DFT results

When the point defect Co$_{B}$ in boron nitride (No. 216) is calculated with HSE06 (remark: this method missed its lab check on levels), the E$_{ZPL}$ (electron capture, initial charge 0) is 3.64 eV, the Franck-Condon shift d$_{FC}$ for capture of an electron by a center of charge 0 is 0.53 eV, the mean energy of the phonons coupled to electron capture by a center of charge 0 is 131 meV, the lower bound on the electron–phonon coupling strength (Huang–Rhys S) for electron capture at defect charge 0 is 4.1, the classical electron capture barrier for charge state 0 is 4.53 eV and the PL band maximum ħω_max for radiative capture of a CBM electron in charge state 0 is 3.11 eV.
We ran DD-RSH-CAM on the point defect P$_{i}$ in Al$_{7}$InN$_{8}$ (No. 8) (an ordered alloy) (remark: a lower state may be missing; this method missed its lab check on levels) and found that its E$_{ZPL}$ (electron capture, initial charge +1) is 2.62 eV, its Franck-Condon shift d$_{FC}$ for capture of an electron by a center of charge +1 is 0.76 eV, its mean energy of the phonons coupled to electron capture by a center of charge +1 is 86 meV, its lower bound on the electron–phonon coupling strength (Huang–Rhys S) for electron capture at defect charge +1 is 8.9, its classical electron capture barrier for charge state +1 is 1.14 eV and its PL band maximum ħω_max for radiative capture of a CBM electron in charge state +1 is 1.86 eV.
When the point defect W$_{i}$ in hexagonal cadmium(II) selenide is calculated with r²SCAN+rVV10 with HSE06 band edges (remark: a lower state may be missing; an unsure finite-size correction), the zero-phonon energy for hole capture at a centre of charge +2 is 1.18 eV, the structural relaxation energy after a defect of charge +2 captures a hole is 0.55 eV, the average phonon energy ⟨ħω⟩ for hole trapping at a defect of charge +2 is 14 meV, the Huang–Rhys factor (lower bound) for hole capture in the +2 charge state is 38.2, the classical barrier for nonradiative hole capture in charge state +2 is 0.18 eV and the PL FWHM (300 K, hole capture, initial charge +2) is 0.40 eV.
When the point defect Si$_{i}$ in α-aluminum(III) oxide (No. 167) is calculated with DD-RSH-CAM (remark: a lower state may be missing; a charge may not be stable; this method missed its lab check on levels), the zero-phonon energy for hole capture at a centre of charge +3 is 5.54 eV, the structural relaxation energy after a defect of charge +3 captures a hole is 2.62 eV, the peak photon energy emitted if hole capture by the +3 charge state is radiative is 2.91 eV and the PL FWHM (300 K, hole capture, initial charge +3) is 1.07 eV.
When the point defect Ce$_{Hf}$ in monoclinic hafnium(IV) oxide is calculated with r²SCAN with HSE06 band edges (remark: not checked against measurements), the zero-phonon energy for hole capture at a centre of charge -1 is 3.74 eV, the structural relaxation energy after a defect of charge -1 captures a hole is 0.92 eV, the average phonon energy ⟨ħω⟩ for hole trapping at a defect of charge -1 is 76 meV, the Huang–Rhys factor (lower bound) for hole capture in the -1 charge state is 12.0, the classical barrier for nonradiative hole capture in charge state -1 is 2.16 eV and the PL FWHM (300 K, hole capture, initial charge -1) is 0.66 eV.
We ran DD-RSH-CAM on Si on As's site in alpha-As2Te3 (C2/m) (on the 4i site with 6 Te neighbours at a mean 2.87 Å) (remark: a charge may not be stable; this method missed its lab check on levels) and found that its zero-phonon energy for hole capture at a centre of charge -1 is 0.36 eV, its structural relaxation energy after a defect of charge -1 captures a hole is 0.10 eV, its peak photon energy emitted if hole capture by the -1 charge state is radiative is 0.27 eV and its PL FWHM (300 K, hole capture, initial charge -1) is 0.17 eV.
We ran HSE06 on the point defect Co$_{i}$ in monoclinic zirconium(IV) oxide (remark: a lower state may be missing; this method missed its lab check on levels) and found that its zero-phonon energy for hole capture at a centre of charge +1 is 3.10 eV, its structural relaxation energy after a defect of charge +1 captures a hole is 1.30 eV, its average phonon energy ⟨ħω⟩ for hole trapping at a defect of charge +1 is 64 meV, its Huang–Rhys factor (lower bound) for hole capture in the +1 charge state is 20.2, its classical barrier for nonradiative hole capture in charge state +1 is 0.62 eV and its peak photon energy emitted if hole capture by the +1 charge state is radiative is 1.80 eV.
When the point defect Fe$_{i}$ in wurtzite aluminium nitride (No. 186) is calculated with DD-RSH-CAM (remark: a lower state may be missing; this method missed its lab check on levels), the E$_{ZPL}$ (electron capture, initial charge +2) is 3.24 eV, the Franck-Condon shift d$_{FC}$ for capture of an electron by a center of charge +2 is 0.79 eV, the mean energy of the phonons coupled to electron capture by a center of charge +2 is 89 meV, the lower bound on the electron–phonon coupling strength (Huang–Rhys S) for electron capture at defect charge +2 is 8.8, the classical electron capture barrier for charge state +2 is 1.90 eV and the PL band maximum ħω_max for radiative capture of a CBM electron in charge state +2 is 2.45 eV.
When the point defect Pd$_{Ga}$ in corundum-type gallium sesquioxide is calculated with HSE06, the zero-phonon energy for hole capture at a centre of charge 0 is 2.72 eV, the structural relaxation energy after a defect of charge 0 captures a hole is 1.16 eV, the average phonon energy ⟨ħω⟩ for hole trapping at a defect of charge 0 is 63 meV, the Huang–Rhys factor (lower bound) for hole capture in the 0 charge state is 18.6, the classical barrier for nonradiative hole capture in charge state 0 is 0.52 eV and the peak photon energy emitted if hole capture by the 0 charge state is radiative is 1.55 eV.
We ran HSE06 on the point defect Ti$_{i}$ in red copper oxide (No. 224) (remark: a lower state may be missing; this method missed its lab check on levels) and found that its E$_{ZPL}$ (electron capture, initial charge +3) is 1.33 eV, its Franck-Condon shift d$_{FC}$ for capture of an electron by a center of charge +3 is 0.69 eV, its mean energy of the phonons coupled to electron capture by a center of charge +3 is 17 meV, its lower bound on the electron–phonon coupling strength (Huang–Rhys S) for electron capture at defect charge +3 is 41.2, its classical electron capture barrier for charge state +3 is 0.15 eV and its PL band maximum ħω_max for radiative capture of a CBM electron in charge state +3 is 0.65 eV.
When Ti on Cd's site in wurtzite CdS (P63mc) is calculated with DD-RSH-CAM (remark: this method missed its lab check on levels), the E$_{ZPL}$ (electron capture, initial charge +2) is 1.99 eV, the Franck-Condon shift d$_{FC}$ for capture of an electron by a center of charge +2 is 0.64 eV, the mean energy of the phonons coupled to electron capture by a center of charge +2 is 44 meV, the lower bound on the electron–phonon coupling strength (Huang–Rhys S) for electron capture at defect charge +2 is 14.6, the classical electron capture barrier for charge state +2 is 0.72 eV and the PL band maximum ħω_max for radiative capture of a CBM electron in charge state +2 is 1.35 eV.
When F on O's site in B-Nb2O5 (C2/c) (on the 8f site with 2 Nb neighbours at a mean 1.94 Å) is calculated with r²SCAN with HSE06 band edges + a polaron self-interaction correction (remark: this method missed its lab check on levels), the zero-phonon energy for hole capture at a centre of charge 0 is 3.60 eV, the structural relaxation energy after a defect of charge 0 captures a hole is 0.57 eV, the average phonon energy ⟨ħω⟩ for hole trapping at a defect of charge 0 is 86 meV, the Huang–Rhys factor (lower bound) for hole capture in the 0 charge state is 6.6, the classical barrier for nonradiative hole capture in charge state 0 is 4.02 eV and the PL FWHM (300 K, hole capture, initial charge 0) is 0.54 eV.